{"formula": "β-Si3N4(0001) with mixed NH2 (6.0 per nm²) and NH (6.0 per nm²) termination", "case": "reaction N-H* + Cu(dmap)2 → N-Cu(dmap)* + Hdmap (first ligand exchange; dmap = 1-dimethylamino-2-propoxo), 1.50 nm² cell", "xc": "rev-vdW-DF2//r2SCAN+rVV10", "remark": "r2SCAN+rVV10 missed its lab check on barriers", "transition-state energy relative to the adsorbed state [eV]": 0.98, "relative energy of the transition state (zero = separated reactants) [eV]": 0.21, "Ea,rev (from adsorbed products) [eV]": 0.06, "overall energy barrier including desorption (largest rise from any state to a later one) [eV]": 1.19}
{"formula": "ZrSiO4", "sg": "I41/amd", "case": "N on O's site next to P on Si's site, charge +1, spin 1/2, about Cs symmetry, nucleus: Zr with 7 O at 2.09 to 2.30 Å and 1 N at 2.26 Å, 2.26 Å from the atom with the most spin", "xc": "HSE06", "remark": "the isotropic part is numerically unsure by about 3 MHz; the isotropic part lacks core polarization", "⁹¹Zr isotropic hyperfine coupling constant [MHz]": 12.0}
{"formula": "first transition state in the aqueous cleavage of the Si-C bond of Si(OH)3-CH3 (a cluster model of a low-k organosilicate) by acid hydrolysis with H3O⁺", "case": "1 further explicit water, etchant at 1 mol/L, dissociative path; at this point: Si-C breaks and H transfer", "xc": "B3LYP-D4/C-PCM", "Si-C bond distance (bond to the leaving group) [Å]": 1.976, "magnitude of the imaginary vibrational frequency [cm⁻¹]": 669}
{"formula": "α-Al2O3", "case": "lanthanum–zirconium defect pair (La_Al–Zr_Al), charge +2, spin 1/2, about C1 symmetry, nucleus: Al with 6 O at 1.78 to 2.03 Å, 1.97 Å from the atom with the most spin", "xc": "HSE06", "remark": "the isotropic part lacks core polarization", "²⁷Al Fermi contact coupling A_iso [MHz]": -13.6, "²⁷Al dipolar hyperfine coupling b (A∥ = a_iso + 2b) [MHz]": 0.64}
{"formula": "oxidative addition CoCl2(g) + HI(g) → CoHCl2I(g)", "xc": "PBE0-D3(BJ) on a saddle from the learned potential OrbMol-v2", "remark": "not checked against measurements; DFT didn't confirm this saddle", "transition-state electronic energy relative to the separated reactants (quartet path) [kJ/mol]": 162.9}
{"formula": "h-BN", "sg": "P63/mmc", "case": "vacancy of B, net spin 1 μB at charge -2 and 0 μB at charge -3, in a metastable form at charge -2", "xc": "DD-r2SCAN", "remark": "an unsure charge correction", "trap level Et − Ev (-3/-2) [eV]": 5.04, "trap depth Ec − Et (-3/-2) [eV]": 1.70}
{"formula": "am-InGaZnO4", "case": "O atom (bonded to 1 In, 1 Ga and 1 Zn; 3.55 Å from the defect) at interstitial H (charge +1; as a hydroxyl; nearest metals Ga at 2.5 Å, Ga at 2.5 Å, In at 2.8 Å, In at 2.8 Å and Ga at 3.2 Å)", "xc": "LAK on r2SCAN geometries", "remark": "such values missed their lab check; a learned potential made the glass; includes a lasting rearrangement of the glass", "electric quadrupole coupling constant C_Q of the O-17 nucleus [MHz]": 5.62}
{"formula": "a shorted capacitor of polar (Pca21) Hf0.5Zr0.5O2 (001) between Ti-ended TiN(111) electrodes", "case": "8 cation planes thick, ordered alloy, rock-salt TiN strained to fit the film, single domain, polarization counted from cubic fluorite, with Si in place of all the outermost cations at its top interface, polarized away from the top interface", "xc": "PBEsol on r2SCAN+rVV10 geometries", "remark": "the same calculation in HSE06 missed its lab check; an interface reacted; the film became distorted at an interface", "electron barrier height for polarization directed away from the interface [eV]": 1.37, "electron barrier height for polarization directed toward the interface [eV]": 0.24, "hole injection barrier at the electrode from which the polarization points away [eV]": 2.67, "p-type Schottky barrier with polarisation pointing towards the interface [eV]": 3.81}
{"formula": "amorphous gallium-zinc oxide (1:1 Ga:Zn)", "case": "O atom (bonded to 2 Ga and 1 Zn at 1.83 to 2.00 Å), defect-free, quenched sample 5", "xc": "LAK on r2SCAN geometries", "remark": "such values missed their lab check; a learned potential made the glass", "electric quadrupole coupling constant C_Q of the O-17 nucleus [MHz]": 5.12}
{"formula": "initially clean Si(100)-p(2×2) buckled-dimer surface with F at a coverage of 13.5 × 10¹⁴ cm⁻²", "case": "one impact of a neutral 50 eV Ar atom, incident along the normal, aimed at a point 0.1 Å from the highest Si atom, on a line that passes 1.30 Å from F 0.8 Å above the top and 1.50 Å from F 0.6 Å above the top, slab at 0 K", "xc": "PBEsol on r2SCAN geometries", "remark": "not checked against measurements; the slab is thin for this impact; one trajectory, not a mean", "residual energy change ΔE (relaxed slab and departed species at rest minus unperturbed slab and free projectile) [eV]": 6.59}
{"formula": "monoclinic ZrO2", "case": "carbon–yttrium defect pair (C_O–Y_Zr), in its lowest form at each charge", "xc": "r2SCAN", "remark": "not checked against measurements", "relaxation volume of the defect with charge +2, electron chemical potential at the VBM [Å^3]": 2.4, "relaxation volume for q = +2, EF at the CBM [Å^3]": 2.7}
{"formula": "amorphous In-Ga-Zn-O (In:Ga:Zn = 2:3:1)", "case": "O atom (neighbours Ga at 1.90 Å (which has 4 O), In at 2.11 Å (5 O), In at 2.25 Å (5 O), In at 2.29 Å (4 O); 2.61 Å from the defect) at an O vacancy with one H 3.4 Å away (charge 0; as H on metal; the missing O was bonded to 2 In and 2 Ga; the metals nearest to the vacant site are In at 2.2 Å, In at 2.3 Å, Zn at 2.4 Å, In at 2.7 Å and Ga at 3.2 Å)", "xc": "LAK on r2SCAN geometries", "remark": "not checked against measurements; a learned potential made the glass; this form is never the stable one in HSE06", "¹⁷O a_iso [MHz]": -167, "smallest-magnitude principal component of the oxygen-17 hyperfine interaction [MHz]": -155, "¹⁷O HFC tensor principal value of intermediate magnitude [MHz]": -157, "¹⁷O hyperfine tensor eigenvalue of greatest magnitude [MHz]": -188}
{"formula": "C_O-F complex near the a-SiO2/a-InGaZnO4 interface", "case": "1.7 Å into the amorphous InGaZnO4 from interface 1", "xc": "TASK", "remark": "one site in one model; the glass itself may hold the carrier; the passivant doesn't stay bonded at the defect; includes a wider rearrangement of the stack; an unsure charge correction; the same calculation in HSE06 missed its lab check", "+5/+3 CTL referenced to the VBM of amorphous InGaZnO4 [eV]": 2.02, "+3/-1 CTL referenced to the VBM of amorphous InGaZnO4 [eV]": 2.07}
{"formula": "beta-Ga2O3", "sg": "C2/m", "case": "Os on Ga's site, on the Ga site with 6 O neighbours at a mean 2.00 Å, net spin 3 μB at charge +2 and 2 μB at charge +1", "xc": "HISS", "remark": "such values missed their lab check", "reorganization energy in charge state +2, from the optimized geometry of charge state +1 [eV]": 0.94, "dimensionless Huang–Rhys coupling constant S for the defect relaxing in charge state +2 from its charge +1 geometry": 17, "accepting-mode phonon energy ħΩ for charge state +2, along the +2/+1 configuration coordinate [meV]": 48, "reorganization energy in charge state +1, from the optimized geometry of charge state +2 [eV]": 0.97, "dimensionless Huang–Rhys coupling constant S for the defect relaxing in charge state +1 from its charge +2 geometry": 17, "accepting-mode phonon energy ħΩ for charge state +1, along the +2/+1 configuration coordinate [meV]": 49}
{"formula": "perovskite CaTiO3 with 1 Na for Ca and 1 F for O in 8 formula units", "case": "lowest arrangement found, stress-free, space group Pm", "xc": "r2SCAN+rVV10", "remark": "not checked against measurements", "mean distance between calcium and its coordinating neighbours [Å]": 2.460, "shortest nearest-neighbour bond length at Ca sites [Å]": 2.298, "effective CN of Ca atoms": 7.7, "largest calcium shift from the ideal position [Å]": 0.35, "mean distance between sodium and its coordinating neighbours [Å]": 2.462, "shortest nearest-neighbour bond length at Na sites [Å]": 2.235}
{"formula": "Al on Ga's site near the interface of amorphous Al2O3 on amorphous InGaZnO4", "case": "2.2 Å into the amorphous InGaZnO4 from interface 1, at a site bonded to 5 O", "xc": "TASK", "remark": "one site in one model; a metastable level in HSE06; includes a wider rearrangement of the stack; involves a charge at which the stack's own anions bond to each other; the same calculation in HSE06 missed its lab check", "+2/+1 CTL referenced to the VBM of amorphous InGaZnO4 [eV]": 0.99}
{"formula": "clean (110) surface of tungsten", "case": "C atom (bonded to 2 H, O and C; one of 4 alike) of intact adsorbed Si(OEt)4, coverage 0.88 per nm²", "xc": "PBEsol ΔSCF on r2SCAN+rVV10 geometries", "remark": "not checked against measurements; partly dissociated, with a bond stretched by over 18%; at best metastable, as a reacted form is lower", "core-level C 1s binding-energy shift (relative to C bonded to 2 H, O and C in gaseous Si(OEt)4, after adding the adsorbate-free surface's work function) [eV]": -0.59}
{"formula": "c-In2O3", "case": "palladium-on-indium substitution (Pd_In), on the In site with 6 O neighbours at a mean 2.18 Å, net spin 0 μB at charge +1 and 1 μB at charge 0", "xc": "HSE06", "trap level Et − Ev (0/+1) [eV]": 2.27, "trap depth Ec − Et (0/+1) [eV]": 0.34}
{"formula": "interstitial H in amorphous In-Si oxide (In:Si = 5:1)", "case": "155-atom sample no. 2, Fermi level at the conduction band minimum, against ½H2", "xc": "HISS", "remark": "a learned potential made the glass; not checked against measurements", "formation energy of the most favorable site in the +1 charge state [eV]": -1.30, "minimum formation energy across sites in the -1 charge state, excluding non-hydride configurations at -1 [eV]": 0.11}
{"formula": "AlN(10-10) passivated with one OH group on every outermost Al and one H atom on every outermost N", "case": "band of the symmetric C-H stretch of CH3 bonded to Si (3 modes per cell) at the reacting site after the step O-H* + SiMe3(NMe2) → O-SiMe3* + HNMe2, 0.9 nm² cell", "xc": "r2SCAN+rVV10", "remark": "the product may have lower forms", "average length of the bonds undergoing the stretching vibration [Å]": 1.095, "Cartesian force constant of the bonded pair projected onto the bond axis [eV/Å²]": 29.8}
{"formula": "amorphous Ga-Zn oxide (Ga:Zn = 2:1)", "case": "Ga atom (with a share of the trapped electrons; neighbours O at 1.84, 1.91 and 1.95 Å; nearest metal Ga at 2.52 Å; 1.59 Å from the defect) at an O vacancy (charge 0; the missing O was bonded to 2 Ga and 1 Zn; nearest metals Ga at 1.5 Å, Ga at 1.6 Å, Zn at 2.4 Å, Zn at 3.1 Å and Ga at 3.2 Å)", "xc": "LAK on r2SCAN geometries", "remark": "such values missed their lab check; a learned potential made the glass", "nuclear quadrupole coupling constant C_Q of ⁷¹Ga [MHz]": 16.4, "η (EFG)": 0.81}
{"formula": "amorphous gallium-zinc oxide (5:1 Ga:Zn)", "case": "O atom (bonded to 2 Ga and 1 Zn; 2.88 Å from the defect) at an O vacancy holding two H (charge 0; as two H on metals; the missing O was bonded to 3 Ga; nearest metals Ga at 1.8 Å, Ga at 2.1 Å, Ga at 2.2 Å, Ga at 3.1 Å and Zn at 3.4 Å)", "xc": "HSE06 on r2SCAN geometries", "remark": "such values missed their lab check; a learned potential made the glass", "electric quadrupole coupling constant C_Q of the O-17 nucleus [MHz]": 5.52}
{"formula": "•N≡Ga3 dangling bond with an added F, near the interface of Si3N4 on polar-face Al0.25Ga0.75N", "case": "1.0 Å into the Al0.25Ga0.75N from interface 2, the N face, (000-1), of Al0.25Ga0.75N against Si3N4", "xc": "HSE06", "remark": "one site in one model; a lower structure may be missing; the passivant doesn't stay bonded at the defect; the defect moves or rebonds away from this site; a nearby site is lower; a lower state of another sort isn't counted; its depth differs with its charge; this method missed its lab check", "thermodynamic charge transition level ε(0/-1) referenced to the Al0.25Ga0.75N valence band maximum [eV]": 1.23}
{"formula": "bare GaN(10-10)", "case": "band of the symmetric N-C stretch of CH3 bonded to N (mixed with the rock of CH3 bonded to N; one mode per cell) at the reacting site after the step SiMe3(NMe2) → SiMe3* + NMe2*, 1.0 nm² cell", "xc": "r2SCAN+rVV10", "remark": "the product may have lower forms", "average length of the bonds undergoing the stretching vibration [Å]": 1.446, "Cartesian force constant of the bonded pair projected onto the bond axis [eV/Å²]": 20.8, "band composition (share of the assigned motion) [%]": 73}